Calculations on the Si(GeH3)2F-GeH3 + CH3C(O)OOH reaction in water (Si-Ge bond oxidation, cluster model of SiGe) (extra explicit H2O: 3, etchant: 1 mol/L, reaction type: multistep oxidation) with PBE0-D3(BJ)/SMD//B3LYP-D4 (remark: this method missed its lab check; ωB97M-V's barriers for Ge and SiGe are far above those from measured etch rates) yield an activation free energy at 25 °C (largest rise from the reactants or any earlier minimum) of 69.4 kJ mol⁻¹ and a log10 k (Eyring, per bond, k in s⁻¹, 25 °C, 1 M etchant) of 0.6. Calculations on the oxidation of the Si-H bond in the SiGe cluster model SiH(GeH3)2-H by aqueous peracetic acid (etchant conc. 1 M, single-step oxidation, 3 added explicit H₂O) with r2SCAN-D4/SMD//B3LYP-D4 (remark: this method missed its lab check; B3LYP-D4 and ωB97M-V disagree, so the saddle may be misplaced) yield an activation free energy at 25 °C (largest rise from the reactants or any earlier minimum) of 77.6 kJ mol⁻¹ and a log10 k (Eyring, per bond, k in s⁻¹, 25 °C, 1 M etchant) of -0.8. Calculations on the cleavage of the Si-N bond in SiH2(NH2)-NHSiH3 (a model cluster for hydrogen-rich silicon nitride or polysilazane) by aqueous HF (extra explicit H2O: 3, etchant: 1 M, path: second alternative to the lowest found, mechanism: associative) with ωB97M-V/C-PCM//B3LYP-D4 (remark: this method missed its lab check; ωB97M-V's Si-N barriers are far below those from measured etch rates) yield an activation free energy at 25 °C (largest rise from the reactants or any earlier minimum) of 80.5 kJ mol⁻¹. With PBE0-D3(BJ)/SMD//B3LYP-D4, we obtain for the Si–O bond-breaking reaction in the etching of SiO2 by aqueous HF2⁻ with NH4⁺, modeled by the Si(OSiH3)(OH)2-OSiH3 cluster (3 additional explicit water molecules, 1 M preassociated etchant, associative pathway) (remark: this method missed its lab check) an activation free energy at 25 °C (largest rise from the reactants or any earlier minimum) of 57.5 kJ mol⁻¹ and a log10 k (Eyring, per bond, k in s⁻¹, 25 °C, 1 M preassociated etchant) of 2.7. With PBE0-D3(BJ)/SMD//B3LYP-D4, we obtain for the aqueous cleavage of the Si-O bond of SiF2-O in the ring SiF2O(SiH2O) (a cluster model of strained SiO2) by acid hydrolysis with H3O⁺ (3 additional explicit water molecules, 1 M etchant, associative mechanism) (remark: this method missed its lab check; rough, as its top isn't a saddle; probably too high, as the hydronium must stay beside the bond) an activation free energy at 25 °C (largest rise from the reactants or any earlier minimum) of 34.6 kJ mol⁻¹ and a log10 k (Eyring, per bond, k in s⁻¹, 25 °C, 1 M etchant) of 6.7. Calculations on Si–Si bond rupture in aqueous medium with HF as the etching species (silicon represented by the cluster SiH2(OH)–SiF3) (3 additional explicit water molecules, 1 M etchant, associative mechanism) with ωB97M-V/SMD//B3LYP-D4 (remark: this method missed its lab check) yield a Gibbs free energy of activation ΔG‡ at 25 °C for the greatest climb from the reactants or any previously reached minimum (whether or not on the path) of 30.9 kJ mol⁻¹ and a log10 k (Eyring, per bond, k in s⁻¹, 25 °C, 1 M etchant) of 7.4. With ωB97M-V/SMD//B3LYP-D4, we obtain for the aqueous cleavage of the Si-O bond of Si(OH)2-O in the ring Si(OH)2O(SiH2O)4 (a cluster model of SiO2) by HF2⁻ (3 additional explicit water molecules, 1 M etchant, associative mechanism) (remark: this method missed its lab check) an activation free energy at 25 °C (largest rise from the reactants or any earlier minimum) of 47.1 kJ mol⁻¹, a log10 k (Eyring, per bond, k in s⁻¹, 25 °C, 1 M etchant) of 4.5 and a log_10 of the per-bond second-order Eyring rate constant (M⁻¹ s⁻¹) at 25 °C in the dilute limit of 4.5. Calculations on H2O2 oxidation of the Si–H bond of the Si model cluster Si(SiH3)2F–H in water (extra explicit H2O: 3, etchant: 1 mol/L, reaction type: multistep oxidation) with ωB97M-V/C-PCM//B3LYP-D4 (remark: this method missed its lab check) yield an activation free energy at 25 °C (largest rise from the reactants or any earlier minimum) of 108.5 kJ mol⁻¹ and a log10 k (Eyring, per bond, k in s⁻¹, 25 °C, 1 M etchant) of -6.2.